Relaxed structures from a DFT study of Sn on Ga's site at the As core of the 30° Shockley partial in GaAs (F-43m)

They can include metastable forms and reference structures, such as a clean host or a free molecule. Learned potentials proposed many of the starting structures, and made any amorphous part.

The defect in the dipole's cell (As288Ga287Sn, charge -1), relaxed in r2SCAN:
576
Lattice="21.4436 -19.6645 0.9696 20.3312 19.6645 -0.8532 0 0 16.0337" pbc="T T T"
As 12.496 9.405 -0.358
Ga 28.729 10.225 -0.286
As 17.201 6.132 -0.185
As 24.156 6.123 -0.153
Ga 19.521 6.941 -0.152
Ga 26.462 6.937 -0.206
As 19.492 9.394 -0.162
As 26.431 9.388 -0.209
Ga 14.83 10.214 -0.232
Ga 21.809 10.207 -0.156
As 14.853 12.675 -0.204
Ga 17.268 3.68 -0.123
Ga 24.223 3.671 -0.1
As 21.807 12.66 -0.117
Ga 17.184 13.486 -0.13
Ga 24.119 13.474 -0.144
As 24.138 15.928 -0.063
As 17.24 15.941 -0.043
Ga 19.568 16.775 -0.014
As 12.992 -0.464 0.084
Ga 26.859 -2.859 0.235
Ga 13 -2.929 0.254
As 29.295 -6.936 0.405
Ga 10.743 -6.33 0.436
As 10.772 -3.926 0.423
As 31.641 -3.584 0.395
Ga 31.623 -6.065 0.496
As 8.398 -7.007 0.599
Ga 6.111 -2.923 0.736
Ga 33.997 -2.805 0.862
As 6.165 -0.457 0.958
Ga 3.92 0.43 1.008
As 41.185 -0.425 1.107
Ga 38.907 0.415 1.164
As 4.221 2.876 1.233
As 34.158 -0.363 1.28
Ga 6.582 3.665 1.3
As 6.647 6.129 1.401
Ga 34.488 3.749 1.507
As 34.528 6.19 1.534
Ga 8.993 6.927 1.566
Ga 11.331 10.255 1.619
As 9.725 -0.718 1.718
As 11.441 2.806 1.696
As 32.189 2.996 1.675
As 13.697 6.13 1.723
Ga 29.911 6.994 1.67
As 29.898 9.43 1.691
Ga 13.761 3.671 1.798
Ga 27.68 3.678 1.85
As 27.624 6.133 1.79
Ga 16.024 6.945 1.805
As 16.003 9.402 1.786
As 22.967 9.39 1.844
Ga 18.328 10.212 1.839
Ga 25.278 10.204 1.805
As 25.27 12.654 1.841
As 18.446 2.858 1.904
As 25.384 2.855 1.909
Ga 20.754 3.673 1.915
As 20.688 6.125 1.86
Ga 22.999 6.938 1.852
As 18.337 12.668 1.877
Ga 20.656 13.484 1.897
As 23.221 -0.421 2.046
As 30.039 -0.408 1.954
Ga 11.861 0.399 2.047
Ga 18.611 0.408 2.043
Ga 25.519 0.402 2.008
As 20.694 15.939 1.981
Ga 23.008 16.769 1.964
As 16.331 -0.421 2.064
As 18.724 -16.786 2.214
Ga 21.038 -15.956 2.188
As 21.046 -3.686 2.183
Ga 16.43 -2.874 2.188
Ga 23.357 -2.872 2.189
As 21.105 -13.5 2.258
Ga 16.5 -12.668 2.311
Ga 23.427 -12.683 2.274
As 16.505 -10.219 2.329
As 23.451 -10.227 2.295
Ga 18.813 -9.405 2.288
Ga 25.778 -9.42 2.349
As 18.792 -6.953 2.265
As 25.769 -6.961 2.312
Ga 14.174 -6.172 2.323
Ga 21.103 -6.139 2.254
As 14.145 -3.721 2.263
As 28.05 -3.679 2.284
Ga 30.37 -2.82 2.321
Ga 11.893 -9.472 2.441
As 11.892 -7.045 2.444
Ga 28.093 -6.136 2.381
Ga 9.6 -3.102 2.392
Ga 32.166 0.656 2.377
As 30.452 -10.26 2.49
As 32.792 -6.933 2.537
Ga 7.246 -6.196 2.628
As 7.257 -3.748 2.699
Ga 35.134 -6.149 2.759
As 35.185 -3.691 2.846
Ga 37.54 -2.889 2.942
As 2.773 -0.428 2.976
Ga 0.505 0.422 3.035
Sn 7.656 0.284 3.107
As 37.777 -0.436 3.155
Ga 35.498 0.367 3.25
As 7.838 2.914 3.343
As 35.613 2.856 3.462
As 10.181 6.089 3.603
Ga 33.382 6.995 3.561
Ga 10.246 3.61 3.658
Ga 31.084 3.85 3.69
As 31.053 6.264 3.68
Ga 12.509 6.944 3.703
As 12.501 9.415 3.651
Ga 28.741 10.224 3.716
As 14.951 2.856 3.842
As 28.842 2.863 3.842
As 17.2 6.13 3.825
Ga 26.468 6.949 3.8
As 19.492 9.393 3.845
As 26.437 9.398 3.798
Ga 14.833 10.225 3.778
As 14.847 12.687 3.808
As 21.92 2.854 3.932
Ga 17.266 3.677 3.888
Ga 24.221 3.671 3.908
As 24.163 6.125 3.855
Ga 19.519 6.94 3.857
Ga 21.808 10.206 3.853
As 21.808 12.658 3.889
Ga 17.18 13.49 3.885
Ga 24.12 13.472 3.861
As 24.14 15.922 3.936
Ga 15.15 0.407 4.037
Ga 22.059 0.402 4.041
Ga 28.912 0.382 3.979
As 17.228 15.945 3.979
Ga 19.556 16.776 4.004
As 12.877 -0.441 4.111
As 19.765 -0.415 4.061
As 26.627 -0.422 4.056
As 22.178 -16.783 4.186
Ga 17.575 -15.962 4.236
Ga 24.512 -15.95 4.21
As 17.58 -3.688 4.204
As 24.532 -3.693 4.219
Ga 12.972 -2.9 4.247
Ga 19.88 -2.867 4.177
As 17.64 -13.504 4.3
As 24.585 -13.497 4.282
Ga 19.95 -12.683 4.27
As 19.967 -10.226 4.292
Ga 15.351 -9.408 4.344
Ga 22.284 -9.411 4.295
As 15.331 -6.961 4.328
As 22.268 -6.957 4.27
Ga 17.633 -6.139 4.27
Ga 24.588 -6.147 4.298
Ga 26.848 -2.866 4.253
Ga 26.926 -12.707 4.367
As 13.051 -10.236 4.436
As 26.957 -10.239 4.367
As 29.299 -6.937 4.412
Ga 10.72 -6.219 4.438
As 10.71 -3.784 4.427
As 31.656 -3.584 4.4
Ga 29.288 -9.412 4.469
Ga 31.628 -6.067 4.503
As 8.404 -6.999 4.604
Ga 6.113 -2.926 4.756
Ga 34.036 -2.845 4.857
Ga 32.251 0.651 4.861
Ga 3.913 0.429 4.979
As 6.142 -0.479 5.105
As 41.138 -0.423 5.146
Ga 38.854 0.414 5.212
As 4.234 2.872 5.23
As 34.371 -0.431 5.279
Ga 6.61 3.638 5.376
As 6.655 6.113 5.408
Ga 34.51 3.754 5.486
As 34.537 6.194 5.543
As 32.227 2.976 5.639
Ga 8.997 6.921 5.578
Ga 11.33 10.255 5.629
As 9.406 -0.544 5.699
As 11.435 2.8 5.725
As 13.695 6.129 5.734
Ga 29.906 7.013 5.71
As 29.895 9.448 5.714
Ga 13.746 3.668 5.814
Ga 27.672 3.687 5.828
As 27.621 6.142 5.799
Ga 16.021 6.945 5.813
As 16.005 9.402 5.792
Ga 18.33 10.211 5.847
Ga 25.277 10.208 5.814
As 25.271 12.656 5.848
As 30.24 -0.351 5.948
As 18.442 2.859 5.915
As 25.378 2.857 5.919
Ga 20.751 3.672 5.926
As 20.687 6.125 5.869
Ga 22.999 6.939 5.859
As 22.967 9.391 5.852
As 18.343 12.666 5.883
Ga 20.662 13.485 5.903
Ga 18.588 0.409 6.045
Ga 25.483 0.403 6.046
As 20.707 15.94 5.985
Ga 23.022 16.775 5.969
As 16.298 -0.415 6.063
As 23.195 -0.423 6.072
Ga 11.617 0.348 6.065
As 18.712 -16.787 6.227
Ga 21.029 -15.956 6.201
As 21.041 -3.687 6.198
Ga 16.406 -2.867 6.195
Ga 23.351 -2.873 6.202
As 21.103 -13.5 6.268
Ga 16.506 -12.663 6.319
Ga 23.425 -12.68 6.287
As 16.506 -10.214 6.342
As 23.454 -10.223 6.303
Ga 18.814 -9.402 6.3
As 18.789 -6.951 6.28
As 25.779 -6.953 6.317
Ga 14.161 -6.145 6.33
Ga 21.1 -6.139 6.266
As 14.115 -3.695 6.267
As 28.075 -3.661 6.289
Ga 30.4 -2.784 6.32
Ga 11.881 -9.431 6.446
Ga 25.782 -9.414 6.354
As 11.869 -6.993 6.439
Ga 28.106 -6.123 6.387
Ga 9.523 -2.879 6.405
As 30.453 -10.264 6.498
As 32.789 -6.933 6.548
Ga 7.246 -6.189 6.633
As 7.254 -3.754 6.712
Ga 35.129 -6.147 6.78
As 35.171 -3.688 6.882
Ga 37.522 -2.878 6.965
As 2.801 -0.423 6.978
Ga 0.534 0.421 7.036
Ga 7.622 0.329 7.106
As 37.697 -0.418 7.212
Ga 35.405 0.444 7.339
As 7.814 2.802 7.375
As 35.598 2.901 7.482
As 10.173 6.079 7.614
Ga 33.375 6.997 7.566
Ga 10.181 3.594 7.654
Ga 31.086 3.732 7.675
As 31.073 6.184 7.676
Ga 12.499 6.938 7.711
As 12.5 9.412 7.66
Ga 28.732 10.248 7.727
As 28.815 2.887 7.839
As 17.198 6.131 7.833
Ga 26.463 6.947 7.811
As 26.435 9.399 7.808
Ga 14.833 10.219 7.786
As 14.856 12.678 7.814
Ga 28.999 0.442 7.912
As 14.941 2.856 7.851
As 21.917 2.853 7.943
Ga 17.255 3.677 7.897
Ga 24.221 3.674 7.918
As 24.157 6.127 7.865
Ga 19.518 6.941 7.866
As 19.494 9.396 7.855
Ga 21.81 10.211 7.861
As 21.814 12.665 7.898
Ga 17.187 13.488 7.89
Ga 24.126 13.487 7.868
As 24.158 15.94 7.946
As 26.7 -0.41 8.031
Ga 15.097 0.403 8.033
As 17.246 15.943 7.978
Ga 19.576 16.775 8.01
As 12.817 -0.423 8.101
As 19.729 -0.415 8.075
Ga 22.028 0.4 8.059
As 22.187 -16.783 8.188
Ga 24.522 -15.957 8.211
As 17.559 -3.682 8.214
As 24.543 -3.687 8.223
Ga 19.862 -2.867 8.187
Ga 17.577 -15.958 8.252
As 17.641 -13.5 8.31
As 24.591 -13.501 8.286
Ga 19.952 -12.682 8.281
As 19.972 -10.226 8.3
Ga 22.288 -9.41 8.303
As 15.313 -6.952 8.336
As 22.275 -6.955 8.276
Ga 17.619 -6.135 8.279
Ga 24.595 -6.142 8.303
Ga 12.931 -2.872 8.257
Ga 26.861 -2.858 8.253
Ga 26.93 -12.702 8.366
As 13.034 -10.22 8.441
As 26.957 -10.236 8.371
Ga 15.34 -9.402 8.352
As 29.296 -6.938 8.421
Ga 10.701 -6.158 8.436
As 10.659 -3.725 8.413
As 31.642 -3.585 8.412
Ga 29.289 -9.412 8.475
Ga 31.624 -6.067 8.514
As 8.399 -6.983 8.613
Ga 6.131 -2.883 8.753
Ga 33.998 -2.806 8.881
As 6.234 -0.428 8.983
Ga 3.977 0.422 8.979
As 41.192 -0.427 9.15
Ga 38.913 0.413 9.196
As 4.237 2.875 9.237
As 34.159 -0.365 9.301
Ga 6.606 3.661 9.338
As 6.65 6.129 9.411
Ga 34.49 3.748 9.523
As 34.53 6.189 9.549
Ga 8.993 6.926 9.581
Ga 11.331 10.255 9.637
As 11.42 2.798 9.721
As 32.19 2.997 9.691
As 13.691 6.129 9.741
Ga 29.913 7.006 9.685
As 29.895 9.445 9.705
As 9.422 -0.541 9.803
Ga 13.727 3.667 9.817
As 27.626 6.14 9.806
Ga 16.017 6.944 9.822
As 16.004 9.403 9.803
Ga 25.276 10.209 9.821
As 18.431 2.856 9.923
As 25.385 2.857 9.925
Ga 20.744 3.669 9.934
Ga 27.681 3.683 9.865
As 20.683 6.122 9.878
Ga 22.995 6.938 9.869
As 22.966 9.391 9.861
Ga 18.329 10.215 9.856
As 18.344 12.671 9.894
As 25.269 12.659 9.855
Ga 20.666 13.49 9.913
As 30.041 -0.408 9.969
Ga 25.521 0.404 10.023
As 20.717 15.946 10
Ga 23.038 16.781 9.979
As 16.238 -0.411 10.081
As 23.223 -0.421 10.059
Ga 11.606 0.351 10.102
Ga 18.544 0.405 10.059
As 18.727 -16.788 10.232
Ga 21.041 -15.958 10.205
As 21.045 -3.687 10.198
Ga 16.382 -2.862 10.206
Ga 23.356 -2.873 10.204
As 21.109 -13.502 10.275
Ga 16.501 -12.667 10.327
Ga 23.431 -12.685 10.292
As 16.506 -10.217 10.342
As 23.454 -10.229 10.312
Ga 18.814 -9.404 10.304
As 18.792 -6.953 10.279
As 25.771 -6.961 10.326
Ga 14.144 -6.133 10.341
Ga 21.103 -6.139 10.27
As 14.085 -3.683 10.276
As 28.053 -3.68 10.3
Ga 30.372 -2.821 10.337
Ga 25.779 -9.418 10.36
Ga 28.095 -6.136 10.397
Ga 9.521 -2.851 10.441
Ga 32.166 0.657 10.394
As 30.454 -10.259 10.507
Ga 11.868 -9.397 10.453
As 11.839 -6.946 10.451
As 32.794 -6.933 10.555
Ga 7.241 -6.183 10.639
As 7.258 -3.75 10.709
Ga 35.135 -6.148 10.777
As 35.188 -3.691 10.864
Ga 37.544 -2.891 10.961
As 2.858 -0.418 10.995
Ga 7.564 0.381 10.998
Ga 0.568 0.417 11.06
As 37.778 -0.438 11.18
Ga 35.499 0.366 11.271
As 7.783 2.832 11.357
As 35.616 2.854 11.478
Ga 10.156 3.59 11.636
As 10.168 6.077 11.622
Ga 33.378 7.003 11.563
Ga 31.085 3.852 11.705
As 31.052 6.267 11.693
Ga 12.494 6.933 11.718
As 12.498 9.408 11.669
Ga 28.741 10.228 11.734
As 17.193 6.125 11.842
Ga 26.467 6.951 11.816
As 26.436 9.401 11.814
Ga 14.829 10.222 11.795
As 14.849 12.685 11.825
As 14.928 2.85 11.857
As 21.919 2.852 11.946
As 28.843 2.864 11.857
Ga 17.249 3.669 11.908
Ga 24.221 3.671 11.923
As 24.162 6.125 11.87
Ga 19.514 6.938 11.875
As 19.493 9.393 11.862
Ga 21.81 10.21 11.869
As 21.818 12.666 11.906
Ga 17.182 13.49 11.901
Ga 24.132 13.487 11.877
Ga 22.053 0.4 12.046
Ga 28.913 0.382 11.993
As 17.237 15.946 11.996
As 24.173 15.944 11.959
Ga 19.568 16.777 12.018
As 19.757 -0.417 12.054
As 26.63 -0.422 12.069
Ga 15.057 0.4 12.081
As 22.19 -16.784 12.2
Ga 24.524 -15.96 12.213
As 17.569 -3.687 12.205
As 24.534 -3.695 12.232
Ga 19.871 -2.869 12.186
As 12.748 -0.436 12.17
Ga 17.578 -15.964 12.252
As 17.643 -13.505 12.314
As 24.592 -13.502 12.297
Ga 19.954 -12.685 12.286
As 19.97 -10.228 12.306
Ga 22.286 -9.413 12.31
As 15.323 -6.957 12.328
As 22.27 -6.959 12.284
Ga 17.627 -6.138 12.279
Ga 24.59 -6.148 12.313
Ga 12.93 -2.881 12.293
Ga 26.85 -2.867 12.268
Ga 26.927 -12.694 12.369
As 13.045 -10.223 12.423
As 26.956 -10.23 12.38
Ga 15.348 -9.404 12.352
As 29.299 -6.935 12.429
As 31.657 -3.583 12.417
Ga 29.289 -9.41 12.483
Ga 10.678 -6.135 12.477
Ga 31.629 -6.066 12.52
As 10.633 -3.674 12.473
As 8.392 -6.995 12.62
Ga 6.16 -2.906 12.755
Ga 34.035 -2.845 12.873
Ga 32.248 0.653 12.877
As 6.347 -0.443 12.961
Ga 4.055 0.417 13.002
As 41.164 -0.423 13.157
Ga 38.873 0.414 13.226
As 4.245 2.876 13.246
As 34.366 -0.431 13.296
Ga 6.596 3.685 13.33
As 6.648 6.143 13.418
Ga 34.509 3.755 13.496
As 34.536 6.195 13.545
Ga 8.992 6.93 13.587
Ga 11.33 10.257 13.645
As 11.386 2.784 13.732
As 32.227 2.978 13.654
Ga 29.906 7.007 13.726
As 29.894 9.442 13.729
Ga 13.724 3.645 13.827
Ga 27.672 3.684 13.843
As 13.681 6.112 13.752
As 27.62 6.139 13.814
Ga 16.011 6.934 13.83
As 16 9.394 13.809
Ga 25.274 10.199 13.831
As 18.444 2.856 13.926
As 25.378 2.855 13.933
Ga 20.752 3.67 13.94
As 20.686 6.123 13.884
Ga 22.998 6.935 13.874
As 22.964 9.387 13.868
Ga 18.327 10.207 13.863
As 25.261 12.647 13.869
As 18.343 12.664 13.899
Ga 20.664 13.486 13.919
As 16.321 -0.424 14.048
As 30.238 -0.35 13.965
Ga 18.605 0.406 14.043
As 20.714 15.942 14.002
Ga 23.032 16.777 13.982
As 23.196 -0.425 14.077
Ga 25.483 0.401 14.057
As 18.718 -16.786 14.243
Ga 21.037 -15.959 14.214
As 21.042 -3.688 14.205
Ga 16.416 -2.876 14.205
Ga 23.352 -2.875 14.213
Ga 11.642 0.371 14.231
As 21.106 -13.502 14.284
Ga 16.506 -12.665 14.329
Ga 23.429 -12.683 14.299
As 16.507 -10.217 14.348
As 23.454 -10.225 14.32
Ga 18.815 -9.404 14.311
As 18.791 -6.953 14.286
As 25.778 -6.953 14.335
Ga 14.167 -6.165 14.341
Ga 21.101 -6.14 14.278
As 14.127 -3.716 14.268
As 28.074 -3.66 14.305
Ga 30.399 -2.783 14.336
Ga 11.884 -9.452 14.441
Ga 25.782 -9.413 14.371
As 11.875 -7.017 14.419
Ga 28.105 -6.122 14.404
As 30.453 -10.258 14.516
As 32.79 -6.932 14.565
Ga 9.536 -3.03 14.594
Ga 7.236 -6.218 14.651
As 7.231 -3.782 14.739
Ga 35.13 -6.146 14.795
As 35.172 -3.688 14.897
Ga 37.522 -2.877 14.977
As 2.857 -0.42 14.978
Ga 0.572 0.418 15.039
Ga 7.354 0.408 15.053
As 9.546 -0.638 15.233
As 37.695 -0.416 15.218
Ga 35.403 0.448 15.35
As 7.767 2.836 15.352
As 35.597 2.906 15.496
As 10.161 6.076 15.631
Ga 33.379 6.981 15.573
Ga 10.161 3.593 15.662
Ga 31.084 3.728 15.692
As 31.073 6.178 15.692
Ga 12.494 6.93 15.727
Ga 28.995 0.44 15.929
As 14.957 2.85 15.862
As 28.813 2.884 15.856
As 26.696 -0.411 16.047
As 21.921 2.851 15.957
As 19.75 -0.418 16.076
Ga 15.236 0.409 16.054
Ga 22.042 0.399 16.068
As 22.19 -16.784 16.207
Ga 24.522 -15.959 16.221
As 17.577 -3.692 16.219
As 24.541 -3.687 16.239
Ga 19.876 -2.87 16.197
Ga 17.578 -15.956 16.266
As 17.639 -13.499 16.325
As 24.59 -13.502 16.304
Ga 19.951 -12.681 16.295
As 19.97 -10.225 16.315
Ga 22.287 -9.409 16.319
As 15.326 -6.97 16.342
As 22.272 -6.954 16.292
Ga 17.629 -6.144 16.29
Ga 24.593 -6.143 16.321
Ga 26.926 -12.698 16.382
As 13.041 -10.241 16.439
As 26.955 -10.233 16.392
Ga 15.346 -9.419 16.363
Ga 29.287 -9.41 16.492
